Task: estimate the PBEsol result for BaAg2TiF8 (P2/m) (+1.5% biaxial strain in the (100) plane) (remark: without LO-TO splitting).
Answer: top zone-centre optical mode 576 cm-1

Q: What does r2SCAN give for strontium scandium silver telluride (SrScAgTe3) (Cmcm) (remark: without LO-TO splitting)?
A: The top zone-centre optical mode is 211 cm-1.